HSE06 run on 4H-SiC (No. 186), S-on-C substitution adjacent to a N-on-C substitution, 4H polytype, charge 0, spin 1/2, on the hexagonal site of C and the quasi-cubic site of C, about Cs symmetry, nucleus: C with 4 Si at 1.89 to 1.90 Å, 3.56 Å from the atom with the most spin (remark: probably depends on the cell's size) finished: isotropic ¹³C hyperfine coupling a = 30.0 MHz, axial ¹³C hyperfine coupling b (A∥ = a + 2b) = 0.13 MHz, net spin on the atom (in its Voronoi cell) = 0.005 electrons, net s spin on the atom (in its PAW sphere) = 0.004 electrons
HSE06 run on C (Fd-3m), S on C's site next to Si on C's site, charge -1, spin 1/2, about Cs symmetry, nucleus: C with 4 C at 1.51 to 1.55 Å, 5.3 Å from the atom with the most spin, mean of 2 alike finished: isotropic ¹³C hyperfine coupling a = 21.4 MHz, axial ¹³C hyperfine coupling b (A∥ = a + 2b) = 1.04 MHz, net spin on the atom (in its Voronoi cell) = 0.012 electrons, net s spin on the atom (in its PAW sphere) = 0.003 electrons, net p spin on the atom (in its PAW sphere) = 0.005 electrons